1. Ge7Si5 (space group Cm), neutral Si monovacancy (site 1 of 5), 36-atom cell, Si-rich: LDA (remark: doubtful: it includes the strain energy of another functional's geometry) formation energy 3.14 eV
2. Al12WNbTa2 (space group Pmmm), neutral Al monovacancy (site 6 of 6), 32-atom cell, from the pure elements: PET-OMat-S (machine-learned potential) formation energy 1.93 eV